[r²SCAN] tetragonal Ni6VW in P4/mmm, no. 123 (remark: the magnetic order is undecided): largest atomic moment = 0.49 μB, magnetisation = 0.00 T, size of the spin polarisation at Fermi level = 0.00 %, lead of parallel spins over the best other order = -3 meV per magnetic atom
[HSE06 with spin-orbit coupling where it matters, averaged at 300 K, over all directions] orthorhombic GaLiS2 in Pna2_1, no. 33: mean hole mass in HSE06 = 1.07 mₑ
[r2SCAN, of the electrons alone, at long wavelengths] triclinic Nb2O7Sr2 in P-1, no. 2: birefringence = 0.070, refractive index = 1.935; vs lab value: Nb2O7Sr2 (Cmc21): refractive index 2.17 (at 589 nm, greatest principal value)
[r²SCAN] orthorhombic AuCs2Hg in Amm2, no. 38: formation energy = -0.32 eV/atom
[HSE06+D3] hexagonal Bi2Ge2Te5: highest vibration at Γ, without the longitudinal shift, in HSE06 = 172 cm⁻¹
[r2SCAN+rVV10] tetragonal In5Se8 in P-42m, no. 111 (remark: the magnetic order is undecided): largest atomic moment = 0.15 μB, magnetisation = 0.03 T, size of the spin polarisation at Fermi level = 76 %, lead of parallel spins over the best other order = 0.0 meV per magnetic atom
[AMSET without the carriers' screening of phonons (r2SCAN's bands fitted to HSE06's, with spin-orbit coupling)] tetragonal Be2CuGaSe4 in I-42m, no. 121: mobility of holes at 600 K by AMSET = 29 cm²/(V s), peak power factor with holes at 600 K by AMSET = 14.9 μW/(cm K²), Seebeck coefficient with 10¹⁹ holes per cm³ at 600 K by AMSET = 388 μV/K, peak figure of merit with holes at 600 K for an assumed lattice = 0.54, mobility of holes at 600 K by AMSET along the second-best axis = 30 cm²/(V s), rate at which polar phonons scatter holes in the pure crystal at 600 K = 82.3 per ps
[r²SCAN] tetragonal ordered Mg0.25Hg0.25Cd0.5Se in I-42m, no. 121, (102) face: ionization energy = 6.00 eV